Calculated properties

compound  case  theory  remark  segregation energy from an interstitial site in bulk Ir (negative if bound) [eV]
N in the Σ5 (001) twist grain boundary of FCC Ir  ground-state interstitial site, Γ = 1/0.74 atoms/nm²  r2SCAN  this method missed its lab check  -0.86